Task: estimate the r2SCAN+rVV10 result for the reaction Ga-O + NH3 → Ga-NH2 + H-O of one molecule with one Ga-O bond in non-crystalline Ga2O3 (at one 1.79 Å bond picked for a low transition state and for a low product, with the attacked Ga bonded to 4 O, and the leaving O to 2 Ga at an angle of 103° to the bond, in the product) (remark: a learned potential made the glass; other bonds change too; the attacked bond doesn't fully break).
Answer: net Bader charge of the gallium atom under attack 1.95 e, Bader charge q(O) of the leaving atom -1.28 e, Bader charge on the N atom of the molecule -1.34 e and net atomic charge of the transferred H from Bader analysis 0.63 e